Computed values

HSE06 predicts that trigonal HgTaO₃ (P3̄1m) has a net spin moment of 0.00 μB per atom.

HSE06 predicts that orthorhombic NaIn₂AlTe₄ (I222) has a calculated minimum direct band gap of 1.84 eV.

r2SCAN predicts that Ca2MgAl3 (P63/mmc) has a crystallographic density D_x of 2.27 g cm⁻³, an energy above the lowest-energy combination of other phases of 22 meV atom⁻¹, an E_coh per atom of 3.06 eV per atom and a N(E_F) of 0.55 per eV per atom.

PBEsol gives Li9Cu5Si5 (I-4) (wavelength: 532, thickness: 10) a lowest plasma energy ħω_p over all polarisations of 6.13 eV, a ratio of the second-largest to the largest principal plasma energy of 1, an energy width ΔE of the transparent range above the lowest plasmon resonance of 0.20 eV, a R at 532 nm of 67 %, a LSPR quality factor −ε′/ε″ (λ = 532 nm) of 2.11 and a perceptual lightness L* of 87.

r2SCAN+rVV10 predicts that tetragonal Cs₂SrH₂F₂ (I4/mmm) has a calculated energy gap of 3.79 eV.

r2SCAN predicts that NaGaH4 (I41/a) has a wavenumber of the most intense Raman band in the 1500–3000 cm⁻¹ region of 1852 cm^-1, a differential Raman cross-section per unit volume of the most intense peak between 1500 and 3000 cm⁻¹ of 746.5 10⁻⁹ per cm and steradian, a total Raman dS/dΩ (non-LO modes, 1500–3000 cm⁻¹) of 1073.0 10⁻⁹ per cm and steradian and an area of the most intense Raman band in the 1500–3000 cm⁻¹ range as a percentage of the full-spectrum area of 48 %.

r2SCAN gives monoclinic SbBO₃ (Cc) a net spin moment of 0.00 μB per atom.

r2SCAN predicts that trigonal Zr₃CCl₄ (P3m1) has a charge-current spin polarization P_j (majority spin positive) of 0.0 %, a lowest Drude plasma frequency in any crystal direction of 0.12 eV, a largest principal plasma frequency of 2.73 eV, a ρλ product of 54.0 10⁻¹⁶ Ω m², a (ρλ)_min (best transport axis) of 36.1 10⁻¹⁶ Ω m² and a √⟨v_F²⟩ of 4.25 10⁵ m/s.